HSE06 run on bismuth indate [Pnma] finished: computed least direct gap = 3.25 eV
r²SCAN0 run on NiAs-type barium monoxide finished: computed least direct gap = 4.82 eV, density = 6.27 g/cm³, energy above competing phases = 19 meV/atom [measured: BaO (NaCl type, Fm-3m): smallest direct gap = 3.98 eV (single crystal, 2 K, direct gap at X point); BaO (rock salt, Fm-3m): density = 5.992 g/cm³ (298 K, X-ray density)]
r²SCAN+rVV10 run on lithium thioantimonate [Pmn2₁] finished: computed least direct gap = 2.64 eV
HSE06 run on Cu4ZnSi2S7 [Cc] finished: computed least direct gap = 1.59 eV, density = 3.92 g/cm³, energy above competing phases = 19 meV/atom
HSE06 run on AcGaO3 [R-3c] finished: computed least direct gap = 5.04 eV, computed band gap with spin-orbit coupling = 4.89 eV, density = 9.35 g/cm³, energy above competing phases = -10 meV/atom
r²SCAN+rVV10 run on InHg₆As₃Se₁₂ [R3m] finished: computed least direct gap = 1.48 eV
HSE06 run on Ge₁₇Se₂ [R-3m] finished: computed least direct gap = 0.78 eV
HSE06 run on LiZn3InS5 [P1] finished: computed least direct gap = 3.20 eV, computed band gap with spin-orbit coupling = 3.18 eV
r²SCAN+U run on AlMn₂CuO₆ [C2/c] finished: computed least direct gap = 1.24 eV
HSE06 run on Tl4TiS4 [P21/c] finished: computed least direct gap = 2.97 eV
HSE06 run on MgNiSiO4 [Imma] finished: computed least direct gap = 5.23 eV, density = 4.46 g/cm³, energy above competing phases = 45 meV/atom
HSE06 run on AlNbCl8 [P41] finished: computed least direct gap = 3.59 eV, computed band gap with spin-orbit coupling = 3.56 eV